polar orthorhombic (Pca21) ZrO2 with Y on 6.25% of the cation sites and compensating vacancies on 1.56% of the O sites, clamped to the polar phase's (111) plane at +2% biaxial strain, in its own lowest orientation, one quasi-random Zr30Y2O63 cell; HSE06 on r2SCAN+rVV10 geometries (remark: not checked against measurements); computed energy gap (counting any defect levels) 4.91 eV
α-cristobalite SiO2(101) slab with single (Q3) silanols at a coverage of 4.9 nm⁻², C atom (in C8H19N2OW; bonded to N and 3 C; one of 2 alike) of the adsorbed product of the step O-W(NtBu)2(NMe2)* + H2O → O-W(NtBu)2(OH)* + HNMe2 (earlier: W(NtBu)2(NMe2)2 binds at O-H and loses NMe2 as HNMe2), coverage 0.61 per nm²; r2SCAN+rVV10 (remark: the product may have lower forms); bond length d(C-N) 1.44 angstrom; interatomic distance between bonded C atoms 1.53 angstrom; height along the surface normal, measured from the adsorbate-free slab's topmost heavy atom 2.7 angstrom
zinc-blende aluminum arsenide [F-43m], La replacing Al, neutral, 1e20 defects/cm³; HSE06 (partly with r2SCAN force constants) + T-matrix and Boltzmann transport (remark: the same calculation in r2SCAN missed its lab check; from a small supercell, whose images affect the defect strongly); suppression of the phonon thermal conductivity at room temperature 74 %; increase in thermal resistivity at room temperature 29 m K/kW
ZnInGaO4 [R3m], Nb on Zn's site, ordered model, charge +3, no free-carrier scattering, 1e20 defects/cm³, averaged over directions; PBEsol (partly with r2SCAN force constants) + T-matrix and Boltzmann transport (remark: the same calculation in r2SCAN missed its lab check on dopants that give free carriers; the defect's scattering is probably a little low; the real, disordered material conducts heat much less well); lattice thermal conductivity κL at room temperature including only the force-constant perturbation of the defect 17.2 W/m-K
vitreous Si4O5N2, one HCl molecule, at one cell's lowest site, centred 2.76 Å from the nearest atom of the undisturbed glass, closest contact H to O 1.61 Å, at rest; r2SCAN+rVV10 (remark: a learned potential made the glass; for the intact gas, which may also react with the glass); net charge of the molecule from Bader analysis -0.03 e; molecular bond length 1.321 angstrom; largest single-atom displacement of the glass network 0.13 angstrom; glass strain energy 0.14 eV
BaGa4 [I4/mmm], r2SCAN structure; HSE06 + Boltzmann transport with a constant mean free path (remark: the same calculation in r2SCAN missed its lab check; the mean Hall coefficient's sign depends on the scattering that is assumed); 295 K ordinary Hall coeff. (low field, B along a, − for electrons, + for holes) 0.394 ×10⁻¹⁰ m³/C; low-field ordinary RH (295 K, H ∥ c) -4.25 ×10⁻¹⁰ m³/C; ordinary ⟨RH⟩ (295 K, B → 0, orientation average) -1.15 ×10⁻¹⁰ m³/C
wurtzite CoO(0001) with 5.7 bridging OH per nm² (a model of cobalt's native oxide), reaction [C4H9S]* + HfCl4 → Cl* + [C4H9S]HfCl3 at a full inhibitor layer of butanethiol (bound by BuSH + OH* → C4H9S* + H2O; 5.7 per nm²), less one molecule per cell,, 1.40 nm² cell; rev-vdW-DF2//r2SCAN+rVV10 (remark: not checked against measurements; this method nearly closes the oxide's gap); reaction energy to the fully separated products, referenced to the separated reactants 1.26 eV
an isolated pair of neutral Ge atoms, lowest electronic state found, relative to the separate atoms; scalar-relativistic MP2 (remark: not checked against measurements); two-body interaction energy at 1.3 Å separation 23.78 eV; two-body interaction energy at 1.4 Å separation 14.23 eV; two-body interaction energy at 1.5 Å separation 7.965 eV; two-body interaction energy at 1.6 Å separation 3.869 eV; two-body interaction energy at 1.8 Å separation -0.414 eV; two-body interaction energy at 2 Å separation -2.100 eV
Pt adatom on porous free-standing graphene lacking one six-atom ring, with 6 in-plane O atoms taking the place of the rim atoms; rev-vdW-DF2 on r2SCAN+rVV10 geometries (remark: the same calculation in r2SCAN+rVV10 missed its lab check); adsorption energy at the most stable site, relative to the isolated atom (positive = bound) 2.65 eV; energy at the penetration transition state, referenced to the free atom -0.57 eV; ΔE_min (ref. adatom on pristine sheet) -0.80 eV; transition-state energy for passing through the sheet, relative to an adatom on the pristine sheet 1.28 eV
InP (F-43m) with Bi on 3.12% of the P sites (6.1×10²⁰ cm⁻³), periodic array of neutral dopants, at the undoped r2SCAN+rVV10 lattice, no spin-orbit coupling; HSE06 on r2SCAN geometries (remark: not checked against measurements); CB group velocity divided by that of the pristine host, corrected for supercell folding and taken at the level one electron per impurity atom would reach 1.01; Bloch spectral weight of the unfolded CB where EF would lie if each dopant donated one electron 97 %; relative Bi weight in conduction-band states at the one-electron-per-dopant filling level 0.8 %; projected weight of the undoped conduction band on the atom to be replaced, at the level one electron per dopant would reach 1.3 %
Ca2Zn3Sn6 [Cmcm], r2SCAN structure, axes c < a < b; r2SCAN with spin–orbit coupling; ballistic conductance per unit area across the (111) plane 0.195 ×10¹⁵ S/m²
clean (0001) facet of Ru, reaction HfCp(NMe2)3 → Hf(C5H5)(NMe2)2* + NMe2* (HfCp(NMe2)3 = (cyclopentadienyl)tris(dimethylamido)hafnium) at a full inhibitor layer of methanethiol (bound by MeSH → CH3S* + ½ H2; 6.3 per nm²), 1.57 nm² cell, gas at 10 Pa; transition-state theory on rev-vdW-DF2//r2SCAN+rVV10 (remark: not checked against measurements; from a constrained structure, not a true saddle; the final products' energy is unknown; with estimated vibrations); log10(r_net / s⁻¹) per site at 150 °C, competing reactions neglected -47.8; log10(r_net / s⁻¹) per site at 250 °C, competing reactions neglected -40.0; log10(r_net / s⁻¹) per site at 350 °C, competing reactions neglected -34.7
bare Cu(111), reaction Ru(EtCp)2 → C14H17Ru* + H* (by C-H scission; Ru(EtCp)2 = bis(ethylcyclopentadienyl)ruthenium) at a full inhibitor layer of ethanol (bound by EtOH → C2H5O* + ½ H2; 4.7 per nm²), less one molecule per cell,, 1.48 nm² cell; rev-vdW-DF2//r2SCAN+rVV10 (remark: not checked against measurements; the inhibitors move aside, over an unknown barrier); reaction energy before product desorption, relative to the separated reactants 0.03 eV
α-aluminum oxide [R-3c], Fe replacing Al, net spin 2 μB at charge +1 and 3 μB at charge 0, in a metastable form at charge 0; r²SCAN (remark: a lower electronic state was found; such energies were too low in their lab check); Eem^vert (e⁻ capture, initial q = +1) 3.92 eV; vertical electron photoionization energy of the defect in charge state 0 6.33 eV; vertical photoluminescence energy for hole capture at charge 0 0.82 eV; vertical excitation energy from the VBM to the defect level, initial charge state +1 3.23 eV
single interstitial Ba atom in a-Al2O3, charge +2, mean over cells; r²SCAN (remark: a learned potential made the glass); Q_Bader(Ba) at the saddle point of the migration path 1.50 e; total magnetic moment at the transition state of migration 0 μB; minimum Ba–neighbour separation at the saddle point of the migration path 2.35 angstrom; network deformation energy of the glass in the activated state of the diffusion hop 5.03 eV
the aqueous equilibrium [FeF5(H2O)]²⁻ + F⁻ ⇌ [FeF6]³⁻ + H2O; LC-ωPBE-D3(BJ)/SMD//B3LYP-D4 with no outer waters (remark: the same calculation in ωB97M-V/SMD missed its lab check; the method's mean absolute error on like measurements is 8.8 log units); decadic logarithm of the complexation constant at 25 °C 4.6